Computed values

Formula & Space group & Method & Result \\
\hline
Co6OF11 & P1, triclinic & r²SCAN+U & effective mass of holes at 16° to the ac-plane normal 20 m0; valence-band hole effective mass at an angle of 16° to a 28 m0 \\
Mg2BeCl6 & C2/c & r²SCAN+rVV10 & effective hole mass along a direction tilted 14° from the normal to the b–c plane 4.1 m0; effective mass of holes in the b direction 7.5 m0; hole effective mass at 14° from the c axis 9.5 m0 \\
PtGeS3 & C2/m, monoclinic & r²SCAN+rVV10 & m* of holes at 14° from the normal to (001) 0.96 m0; effective mass of holes in the b direction 1.0 m0; valence-band hole effective mass at an angle of 14° to a 1.5 m0 \\
RbCuHgF6 & Imma & r²SCAN & hole effective mass along a 1.5 m0; effective mass of holes in the b direction 6.4 m0; hole effective mass along c 6.9 m0 \\
KLu(C2O4)2·4H2O & I41/a, tetragonal & r²SCAN+rVV10 & effective hole mass parallel to the ab plane 3.4 m0; hole effective mass along c 28 m0 \\
GeP7 & P21/c, monoclinic & r²SCAN & effective mass of holes in the b direction 0.39 m0; m*h (2° off [10−1]) 0.51 m0; m*h (20° off [101]) 2.1 m0 \\
Ag5(PO4)Se & P4/nmm & r²SCAN & effective hole mass parallel to the ab plane 0.57 m0; hole effective mass along c 1.5 m0 \\
LaBr2F & R3m, rhombohedral & r²SCAN+rVV10 & effective hole mass parallel to the ab plane 2.6 m0; hole effective mass along c 0.54 m0 \\
ZnNa2Si3O8 & P21, monoclinic & r²SCAN & effective mass of holes in the b direction 1.8 m0; hole effective mass at 19° from the c axis 26 m0 \\
AgF2 & Cmce, orthorhombic & r²SCAN+rVV10 & hole effective mass along c 2.0 m0; hole effective mass along a 3.8 m0; effective mass of holes in the b direction 5.4 m0 \\
CeLiO2 & P21/c, monoclinic & r²SCAN+U & mh* along [101] 19 m0 \\
TiLiP2O7 & P21, monoclinic & r²SCAN+U & hole effective mass along a 14 m0; effective mass of holes in the b direction 19 m0 \\
FeScAs2O8 & I-4m2, tetragonal & r²SCAN+U & effective hole mass parallel to the ab plane 2.3 m0; hole effective mass along c 5.5 m0 \\
KLiZrTe3 & P21/m & r²SCAN+rVV10 & mh* along [101] 0.31 m0; effective mass of holes in the b direction 0.45 m0; m*h (5° off [10−1]) 13 m0 \\
C20H12FeN8Pt & P-1, triclinic & r²SCAN+rVV10 & m*h (10° off [1−10]) 1.8 m0; m*h (10° off [110]) 2.2 m0 \\
PaLiCs2Se4 & P2/m, monoclinic & r²SCAN+rVV10 & hole effective mass at 17° from the c axis 0.91 m0; effective hole mass along a direction tilted 17° from the normal to the b–c plane 1.5 m0; effective mass of holes in the b direction 2.5 m0 \\
C30H30N2O16Tm2 & P-1, triclinic & r²SCAN+rVV10 & m*h (9° off [01−1]) 6.5 m0; m*h (13° off [110]) 12 m0; m*h (16° off [1−1−1]) 35 m0 \\
Cs3Ca2PaTe6 & C2/m & r²SCAN+rVV10 & effective hole mass along a direction tilted 3° from the normal to the b–c plane 1.9 m0; effective mass of holes in the b direction 2.0 m0; hole effective mass at 3° from the c axis 3.6 m0 \\
InHg2AgBr4 & P1, triclinic & r²SCAN+rVV10 & valence-band hole effective mass at an angle of 4° to a 0.30 m0; m*h (9° off [111]) 0.53 m0; m*h (8° off [01−1]) 6.0 m0 \\
MgSb2Se4 & C2/m, monoclinic & r²SCAN+rVV10 & m* of holes at 3° from the normal to (001) 0.40 m0; valence-band hole effective mass at an angle of 3° to a 0.74 m0; effective mass of holes in the b direction 2.0 m0 \\
Sr2CsAtO6 & R3, rhombohedral & r²SCAN & effective hole mass parallel to the ab plane 6.8 m0; hole effective mass along c 25 m0 \\
C12H8CoCuN8O4 & C2/c & r²SCAN+rVV10 & effective mass of holes in the b direction 22 m0; valence-band hole effective mass at an angle of 7° to a 24 m0 \\
ordered Cs0.375Rb0.125K0.5Cl & R-3m, rhombohedral & r²SCAN+rVV10 & effective hole mass parallel to the ab plane 6.9 m0; hole effective mass along c 5.9 m0 \\
BeLuCsSe3 & Cmcm, orthorhombic & r²SCAN+rVV10 & hole effective mass along a 0.23 m0; hole effective mass along c 2.2 m0; effective mass of holes in the b direction 6.0 m0 \\
C12H10Br2CdN4S2 & C2/c, monoclinic & r²SCAN+rVV10 & m*h (11° off [101]) 1.8 m0; effective mass of holes in the b direction 3.1 m0; m*h (17° off [10−1]) 14 m0 \\
NpSe2O6 & P21/c, monoclinic & r²SCAN & valence-band hole effective mass at an angle of 7° to a 8.7 m0; effective mass of holes in the b direction 18 m0; m* of holes at 7° from the normal to (001) 21 m0 \\
RuRbCsO4 & P21/m, monoclinic & r²SCAN & valence-band hole effective mass at an angle of 16° to a 33 m0 \\
Tl2Sn(PO4)2 & P-3 & r²SCAN & effective hole mass parallel to the ab plane 3.1 m0; hole effective mass along c 11 m0 \\
AgCrTiS4 & P2/m & r²SCAN & m*h (21° off [101]) 0.16 m0; m*h (16° off [10−1]) 0.77 m0; effective mass of holes in the b direction 0.81 m0 \\
SbAsTeSe2 & R3m & r²SCAN+rVV10 & effective hole mass parallel to the ab plane 0.27 m0; hole effective mass along c 0.22 m0 \\
La5Li5Si4N12 & P-4b2, tetragonal & r²SCAN & effective hole mass parallel to the ab plane 7.9 m0; hole effective mass along c 11 m0 \\
Cr2NiSrO8 & R-3, rhombohedral & r²SCAN+U & effective hole mass parallel to the ab plane 2.8 m0 \\